{"compound": "BH3* → BH2* + H* step on an Ir(111) slab with 2.5 Me-amd per nm² already adsorbed", "system": "1.61 nm² cell, Me-amd: N,N'-dimethylacetamidinate", "method": "rev-vdW-DF2", "remark": "this method missed its lab check on clean surfaces' barriers; any barrier to entering the layer is left out; no saddle was found on the path; further bonds break past the saddle; the top lies below the separated reactants or products", "energy of the proposed path's top relative to the gas-phase reactant [eV]": -2.63}